Calculations on antiperovskite Fe₃ZnC with r2SCAN yield a density of states within about 0.2 eV of the Fermi level of 0.765 states/eV per atom, a spin polarisation near the Fermi level of -61.62 % and a largest spin moment on one atom of 2.410 μB. With PBE, we obtain for Mo₂NbCN₂ in Pm a density of states within about 0.2 eV of the Fermi level of 0.417 states/eV per atom. Calculations on HfZr2MoC2N2 in Cm with r2SCAN yield a density of states within about 0.2 eV of the Fermi level of 0.450 states/eV per atom. Calculations on La2CdPb in Amm2 with r2SCAN yield a density of states within about 0.2 eV of the Fermi level of 1.204 states/eV per atom and a mean Fermi velocity of 1.878 10⁵ m/s. With PBE, we obtain for In₂CoNiBi₂ in R3m a density of states within about 0.2 eV of the Fermi level of 0.690 states/eV per atom. With WC, we obtain for a two-dimensional structure of NbSnS₂Se₂ a density of states within about 0.2 eV of the Fermi level of 0.457 states/eV per atom. With PW91, we obtain for a two-dimensional structure of Sr₂CuO₂I₂ (+1% biaxial strain in its plane) (remark: doubtful) a density of states within about 0.2 eV of the Fermi level of 0.156 states/eV per atom. With PBE, we obtain for TaSnS2 in P63/mmc a density of states within about 0.2 eV of the Fermi level of 0.353 states/eV per atom. With PBEsol, we obtain for ZrMoN₂ in R-3m (-1.5% biaxial strain in the (0001) plane) a density of states within about 0.2 eV of the Fermi level of 0.505 states/eV per atom, an energy relative to the unstrained cell of 6.183 meV/atom and a mean in-plane stress, positive in tension of -5.365 GPa. With r2SCAN, we obtain for PbIrPAs in P3m1 a density of states within about 0.2 eV of the Fermi level of 0.385 states/eV per atom and a mean Fermi velocity of 6.907 10⁵ m/s. Calculations on Ba₂AuSbS₄ in Pmmm (at 1.5 GPa) with r2SCAN yield a density of states within about 0.2 eV of the Fermi level of 0.280 states/eV per atom. With PBE, we obtain for La2Au4AgPb in R-3m (-1% biaxial strain in the (10-10) plane) a density of states within about 0.2 eV of the Fermi level of 0.401 states/eV per atom, an energy relative to the unstrained cell of 0.868 meV/atom and a mean in-plane stress, positive in tension of -0.685 GPa.